First-principles data

r2SCAN gives trigonal Ti$_3$SbO$_2$ [P-3m1, trigonal] (external pressure of 6 GPa) a change in volume of -3.253 %. r2SCAN+D3(BJ) gives trigonal TiRe$_2$S$_4$Se$_2$ [P3m1, trigonal] (external pressure of 1 GPa) a change in volume of -2.287 %. PBEsol predicts that Co4PtPd2Ni3 [P4mm] (at 10 GPa) has a change in volume of -3.877 %. HSE06 predicts that AgZn2GaO4 [I-42m] (at 16 GPa) has a change in volume of -11.81 %. r2SCAN+D3(BJ) gives trigonal hafnium zirconium niobium sulfide Hf$_2$ZrNbS$_8$ [P3m1, trigonal] (external pressure of 6 GPa) a change in volume of -10.50 %. PBEsol predicts that tetragonal Ni$_3$Pt$_4$Cu intermetallic [P4/mmm, tetragonal] (external pressure of 2.5 GPa) has a change in volume of -0.993 %. r2SCAN predicts that rhombohedral titanium nickel silicide TiNi$_2$Si$_3$ [R3m, rhombohedral] (external pressure of 4.5 GPa) has a change in volume of -2.522 %. HSE06 gives Cs2NaSbO4 [I-4] (at 2 GPa) a change in volume of -5.933 %. r2SCAN predicts that tetragonal titanium selenide Ti$_5$Se$_4$ [I4/m, tetragonal] (external pressure of 5 GPa) has a change in volume of -4.822 %. HSE06 gives rhombohedral In$_3$Al$_4$P$_4$As$_3$ [R3m, rhombohedral] (external pressure of 6 GPa) a change in volume of -6.737 %. PBEsol predicts that tetragonal Hg$_3$SeTe$_2$ [I-4m2, tetragonal] (external pressure of 6 GPa) has a change in volume of -9.744 %. r2SCAN+D3(BJ) gives C12H12CrO6 [R3] (at 0.5 GPa) a change in volume of -3.493 %.